an O vacancy holding one H in amorphous InGaZnO4 of low density (5.24 g/cm³) by DD-PBE0 (remark: a learned potential made the glass; not checked against measurements; some of its traps are shallow in r2SCAN, and may ionise in a larger cell) -> standard deviation over sites of the Fermi level at which charge states +1 and -1 have equal formation energy 0.25 eV, standard deviation over sites of the transition level ε(+1/-1), including any exothermic hop at each charge 0.25 eV
V_O defect in amorphous In-Ga-Zn oxide, In/Ga/Zn = 3/1/1 by r2SCAN meta-GGA (remark: a learned potential made the glass; not checked against measurements; the RPA puts such levels lower in energy; leaves out sites that trap nothing; some of its traps are shallow in r2SCAN, and may ionise in a larger cell) -> standard deviation over sites of the Fermi level at which charge states +2 and 0 have equal formation energy 0.32 eV, standard deviation over sites of the transition level ε(+2/0), including any exothermic hop at each charge 0.27 eV, standard deviation among sites of the +2/0 charge transition level, both charge states confined to one site 0.31 eV